Computed values

According to DD-r²SCAN, an O vacancy paired with substitutional Ga on the Hf site (V(O)–Ga(Hf)) in Hf1 O4 Zr1 (No. 7) (on the O site with 2 Hf + 1 Zr neighbours at a mean 2.11 Å, net spin 1 μB at charge +2 and 0 μB at charge +1) (remark: the host also self-traps holes; such values missed their lab check) has a vertical photoionization energy (hole release from charge +2) of 2.44 eV.
According to r2SCAN, substitutional Cl on the N site (Cl(N)) in Al1 N1 (net spin 0 μB at charge 0 and 1 μB at charge -1) (remark: such energies were too low in their lab check) has a vertical photoionization energy (electron release from charge -1) of 0.96 eV and a vertical emission energy if radiative (hole capture at charge -1) of 3.95 eV.
According to DD-r²SCAN, substitutional Sn on the In site paired with substitutional N on the O site (Sn(In)–N(O)) in Ga1 In1 O4 Zn1 (No. 10) (with its cations ordered, on the In site with 6 O neighbours at a mean 2.19 Å and the O site with 1 Ga + 3 In neighbours at a mean 2.15 Å, net spin 1 μB at charge +3 and 2 μB at charge +2, in a metastable form at charge +2) (remark: it has rearranged away from the named sites; one charge is never the lowest (negative U); the pair isn't bound at some charges; such values missed their lab check) has a vertical photoionization energy (electron release from charge +2) of 2.25 eV and a vertical emission energy if radiative (hole capture at charge +2) of 1.84 eV.
According to HISS, F at an interstitial site paired with Ge at a substitutional site (F(i)–Ge(Si)) in Si (net spin 1 μB at charge 0 and 0 μB at charge -1, in a metastable form at charge -1) (remark: one charge is never the lowest (negative U); it has rearranged away from the named sites; the pair isn't bound at some charges; one charge would lose its carrier to a band; such values missed their lab check) has a vertical photoionization energy (electron release from charge -1) of 0.12 eV and a vertical emission energy if radiative (hole capture at charge -1) of 1.31 eV.
At the DD-r²SCAN level, substitutional C on the O site (C(O)) in bixbyite In2O3 (net spin 0 μB at charge +6 and 1 μB at charge +5) (remark: it has rearranged away from the named sites; one charge is never the lowest (negative U); an unsure charge correction; such values missed their lab check) shows a vertical photoionization energy (electron release from charge +5) of 2.41 eV.
At the HSE06 level, substitutional C on the Si site paired with substitutional B on the Si site (C(Si)–B(Si)) in β-Si3N4 (net spin 0 μB at charge -1 and 1 μB at charge -2) (remark: the pair isn't bound at some charges; such energies were too low in their lab check) shows a vertical photoionization energy (electron release from charge -2) of 2.60 eV and a vertical emission energy if radiative (hole capture at charge -2) of 3.17 eV.
At the HSE06 level, substitutional Si on the Hf site paired with substitutional Nb on the Hf site (Si(Hf)–Nb(Hf)) in monoclinic HfO2 (No. 14) (net spin 1 μB at charge +2 and 0 μB at charge +1) (remark: the same atoms are lower as another defect; the host also self-traps holes; such energies were too low in their lab check) shows a vertical photoionization energy (hole release from charge +2) of 2.02 eV.
At the r2SCAN level, H at an interstitial site paired with substitutional Li on the Ga site (H(i)–Li(Ga)) in beta-Ga2O3 (on the Ga site with 4 O neighbours at a mean 1.84 Å, net spin 1 μB at charge 0 and 0 μB at charge -1) (remark: the host also self-traps holes; such energies were too low in their lab check) shows a vertical photoionization energy (hole release from charge 0) of 1.75 eV.
At the r2SCAN level, substitutional Ni on the Ti site (Ni(Ti)) in rutile (TiO2) (net spin 0 μB at charge 0 and 1 μB at charge -1) (remark: the same atoms are lower as another defect; the spin is unsure; a lower electronic state was found; depends on the cell's size; the host also self-traps holes; such energies were too low in their lab check) shows a vertical photoionization energy (hole release from charge 0) of 1.15 eV.